We ran DFT-PBEsol on the (110) surface of LaIrAl2 [Cmcm] (7.8 Å film) and found that its density of states within about 0.2 eV of the Fermi energy is 0.743 states/eV per atom.